Simulation summary

With phonons alone in PBEsol, with the spins held in order, at 300 K, we obtain for Fe₃Pd₈ (C2/m) a phonon-limited electron mean free path at 300 K of 56.0 nm and a ρph(300 K) of 4.21 μΩ·cm.
Calculations on Cu₂MnTe₃ (P2₁/m) with phonons alone in PBEsol, with the spins held in order, at 300 K (remark: relaxed again to a volume 10% smaller than its try's) yield a phonon-limited electron mean free path at 300 K of 5.17 nm and a ρph(300 K) of 63.57 μΩ·cm.
Calculations on Zr₃FeCo₈ (R3m) with phonons alone in PBEsol, with the spins held in order, at 300 K yield a phonon-limited electron mean free path at 300 K of 3.4 nm and a ρph(300 K) of 69.25 μΩ·cm.
Calculations on MnRh (Pm-3m) with phonons alone in PBEsol, with the spins held in order, at 300 K yield a phonon-limited electron mean free path at 300 K of 27.9 nm and a ρph(300 K) of 6.60 μΩ·cm.
Calculations on L12 MnPt₃ with phonons alone in PBEsol, with the spins held in order, at 300 K yield a phonon-limited electron mean free path at 300 K of 14.0 nm and a ρph(300 K) of 7.65 μΩ·cm.
Calculations on Mn₂Pd₅Au₅ (C2/m) with phonons alone in PBEsol, with the spins held in order, at 300 K yield a phonon-limited electron mean free path at 300 K of 47.7 nm and a ρph(300 K) of 3.57 μΩ·cm.
Calculations on Co₅Ir (C2/m) with phonons alone in PBEsol, with the spins held in order, at 300 K yield a phonon-limited electron mean free path at 300 K of 5.7 nm and a ρph(300 K) of 16.70 μΩ·cm.
Calculations on GdGa (Cmcm) with phonons alone in PBEsol, with the spins held in order, at 300 K yield a phonon-limited electron mean free path at 300 K of 2.9 nm and a ρph(300 K) of 73.55 μΩ·cm.
Calculations on Fe₁₄CoAl (Cmmm) with phonons alone in PBEsol, with the spins held in order, at 300 K yield a phonon-limited electron mean free path at 300 K of 6.7 nm and a ρph(300 K) of 20.75 μΩ·cm.